formula, symmetry, experimental value, theory, result
Mg2Mo4NiRh5, I4/mmm, -, r2SCAN, density 9.658 g/cm3; mean NN distance 2.685 angstrom; length of lattice vector a 3.936 angstrom; c lattice constant 22.32 angstrom; average distance from Rh to its 12 nearest neighbors 2.731 angstrom; average distance from Ni to its 12 nearest neighbors 2.744 angstrom
MoNb2NiTi2, P4mm, -, r2SCAN, density 7.630 g/cm3; mean NN distance 2.695 angstrom; average distance from Ti to its 14 nearest neighbors 2.928 angstrom; average distance from Nb to its 14 nearest neighbors 2.929 angstrom
Mo5WSi2, P-4m2, -, r2SCAN, density 10.22 g/cm3; mean NN distance 2.515 angstrom; length of lattice vector a 4.880 angstrom; c lattice constant 4.909 angstrom; average distance from Mo to its 14 nearest neighbors 2.842 angstrom; average distance from W to its 14 nearest neighbors 2.840 angstrom
AlC4GaHf6Ta4, Cm, -, PBEsol, density 12.78 g/cm3; mean NN distance 2.397 angstrom; length of lattice vector a 29.80 angstrom; lattice parameter b 3.151 angstrom; c lattice constant 5.457 angstrom; cell angle beta (conventional cell) 100.5 deg
NiO, I4/mmm, NiO (Fm-3m): density 6.7 g/cm³ (approximate), r2SCAN+rVV10, density 6.807 g/cm3; mean NN distance 2.088 angstrom; average distance from Ni to its 3 nearest neighbors 2.088 angstrom
HgCd3S4, Amm2, -, PBEsol, density 5.534 g/cm3; mean NN distance 2.529 angstrom; length of lattice vector a 4.138 angstrom; lattice parameter b 8.268 angstrom; c lattice constant 11.69 angstrom; average distance from Cd to its 4 nearest neighbors 2.527 angstrom
Hg3LaMg3Pd6Sr2, F222, -, r2SCAN, density 8.175 g/cm3; mean NN distance 2.811 angstrom; length of lattice vector a 5.932 angstrom; lattice parameter b 12.55 angstrom; c lattice constant 17.76 angstrom; average distance from Sr to its 8 nearest neighbors 3.262 angstrom
Ag2HgOSe3Si, Cm, -, HSE06, density 5.967 g/cm3; mean NN distance 2.172 angstrom; length of lattice vector a 8.832 angstrom; lattice parameter b 7.976 angstrom; c lattice constant 6.926 angstrom; cell angle beta (conventional cell) 127.3 deg
Bi2BrI3La2O4, I4mm, -, HSE06+D3, density 6.709 g/cm3; mean NN distance 2.689 angstrom; length of lattice vector a 5.705 angstrom; c lattice constant 18.56 angstrom; average distance from I to its 17 nearest neighbors 3.886 angstrom; average distance from Br to its 17 nearest neighbors 3.802 angstrom
Li2TlAsSe2S2, Fmm2, -, PBEsol, density 4.694 g/cm3; mean NN distance 2.430 angstrom; length of lattice vector a 9.369 angstrom; lattice parameter b 9.712 angstrom; c lattice constant 8.012 angstrom; mean nearest-neighbour distance of S 2.190 angstrom
CaZrSiGeO7, P1, -, r2SCAN, density 3.990 g/cm3; mean NN distance 1.768 angstrom; length of lattice vector a 4.787 angstrom; lattice parameter b 5.590 angstrom; c lattice constant 5.600 angstrom; average distance from Si to its 4 nearest neighbors 1.636 angstrom
Ni2Pd4SnSr2, C2, -, r2SCAN, density 8.100 g/cm3; mean NN distance 2.676 angstrom; length of lattice vector a 10.10 angstrom; lattice parameter b 5.685 angstrom; c lattice constant 6.239 angstrom; cell angle beta (conventional cell) 106.6 deg
YLu3S3O4, Amm2, -, r2SCAN, density 7.210 g/cm3; mean NN distance 2.247 angstrom; length of lattice vector a 8.059 angstrom; lattice parameter b 3.709 angstrom; c lattice constant 11.93 angstrom; average distance from Y to its 4 nearest neighbors 2.215 angstrom
AgCuGa2Se4, I-4, -, HSE06, density 5.522 g/cm3; mean NN distance 2.454 angstrom; length of lattice vector a 5.815 angstrom; c lattice constant 11.15 angstrom; average distance from Cu to its 4 nearest neighbors 2.463 angstrom; average distance from Ag to its 4 nearest neighbors 2.626 angstrom
Ti6CoNi5, C2/m, -, r2SCAN, density 6.539 g/cm3; mean NN distance 2.441 angstrom; length of lattice vector a 4.976 angstrom; lattice parameter b 13.47 angstrom; c lattice constant 4.960 angstrom; cell angle beta (conventional cell) 102.2 deg
AlNi3TlY, Imma, -, r2SCAN, density 8.496 g/cm3; mean NN distance 2.558 angstrom; length of lattice vector a 8.275 angstrom; lattice parameter b 8.655 angstrom; c lattice constant 5.418 angstrom; average distance from Al to its 8 nearest neighbors 2.585 angstrom
Cd4Sc6SiZn, Amm2, -, r2SCAN, density 5.478 g/cm3; mean NN distance 2.930 angstrom; length of lattice vector a 6.857 angstrom; lattice parameter b 4.873 angstrom; c lattice constant 14.75 angstrom; average distance from Zn to its 8 nearest neighbors 2.995 angstrom
AlInBr6, C2, -, HSE06+D3, density 4.222 g/cm3; mean NN distance 2.528 angstrom; average distance from In to its 6 nearest neighbors 2.680 angstrom; average distance from Al to its 6 nearest neighbors 2.508 angstrom
BiGeSc2Te2Y2, P2/m, -, r2SCAN, density 6.112 g/cm3; mean NN distance 2.915 angstrom; length of lattice vector a 7.366 angstrom; lattice parameter b 4.245 angstrom; c lattice constant 7.371 angstrom; cell angle beta (conventional cell) 108.5 deg
Sn2SbAsSTe4, C2/m, -, rev-vdW-DF2, density 6.096 g/cm3; mean NN distance 2.939 angstrom; length of lattice vector a 34.80 angstrom; lattice parameter b 4.245 angstrom; c lattice constant 7.369 angstrom; cell angle beta (conventional cell) 102.1 deg
Ag3Cl5F, Imm2, -, r2SCAN+D3(BJ), density 4.207 g/cm3; mean NN distance 2.324 angstrom; length of lattice vector a 6.134 angstrom; lattice parameter b 10.60 angstrom; c lattice constant 6.314 angstrom; average distance from F to its 2 nearest neighbors 2.116 angstrom
AsIr2SbTe2, P21, -, HSE06, density 11.15 g/cm3; mean NN distance 2.576 angstrom; length of lattice vector a 6.287 angstrom; lattice parameter b 6.286 angstrom; c lattice constant 6.304 angstrom; cell angle beta (conventional cell) 91.11 deg
AlMo2W3, Cm, -, r2SCAN, density 13.66 g/cm3; mean NN distance 2.694 angstrom; length of lattice vector a 9.899 angstrom; lattice parameter b 3.152 angstrom; c lattice constant 6.342 angstrom; cell angle beta (conventional cell) 108.8 deg
CoIr2PtSr4, Pm, -, PBEsol, density 6.582 g/cm3; mean NN distance 2.740 angstrom; average distance from Pt to its 3 nearest neighbors 2.542 angstrom; average distance from Co to its 3 nearest neighbors 2.359 angstrom
As2Cs2P, Fmmm, -, HSE06, density 3.727 g/cm3; mean NN distance 2.856 angstrom; length of lattice vector a 9.646 angstrom; lattice parameter b 10.42 angstrom; c lattice constant 15.84 angstrom; average distance from As to its 2 nearest neighbors 2.325 angstrom
Al2Ir3RhW2, I4mm, -, r2SCAN, density 16.24 g/cm3; mean NN distance 2.614 angstrom; length of lattice vector a 4.009 angstrom; c lattice constant 14.02 angstrom; average distance from Rh to its 12 nearest neighbors 2.720 angstrom; average distance from Ir to its 12 nearest neighbors 2.721 angstrom
S4Sc6Te, C2/m, -, r2SCAN, density 3.978 g/cm3; mean NN distance 2.596 angstrom; length of lattice vector a 6.313 angstrom; lattice parameter b 11.55 angstrom; c lattice constant 6.357 angstrom; cell angle beta (conventional cell) 108.8 deg
Br3ClI2Ti2, Pm, -, rev-vdW-DF2, density 4.332 g/cm3; mean NN distance 2.558 angstrom; length of lattice vector a 6.592 angstrom; lattice parameter b 6.020 angstrom; c lattice constant 6.737 angstrom; cell angle beta (conventional cell) 116.4 deg
MgZnSe2, Cm, -, PBEsol, density 4.242 g/cm3; mean NN distance 2.475 angstrom; length of lattice vector a 13.56 angstrom; lattice parameter b 4.080 angstrom; c lattice constant 7.113 angstrom; cell angle beta (conventional cell) 99.81 deg
elpasolite cesium sodium lanthanum bromide, Fm-3m, "Cs2NaLaBr6 (elpasolite): density 3.93 g/cm³ (single crystal, Ce-doped)", PBEsol, density 3.990 g/cm3; mean NN distance 3.098 angstrom; length of lattice vector a 11.47 angstrom; average distance from Br to its 2 nearest neighbors 2.868 angstrom
BaCaB4F16, C2/m, -, r2SCAN+rVV10, density 3.468 g/cm3; mean NN distance 1.501 angstrom; length of lattice vector a 12.14 angstrom; lattice parameter b 4.939 angstrom; c lattice constant 9.220 angstrom; cell angle beta (conventional cell) 114.7 deg
Cd2SSe5Zn4, Cm, -, HSE06, density 5.171 g/cm3; mean NN distance 2.458 angstrom; length of lattice vector a 21.38 angstrom; lattice parameter b 4.097 angstrom; c lattice constant 7.098 angstrom; cell angle beta (conventional cell) 109.4 deg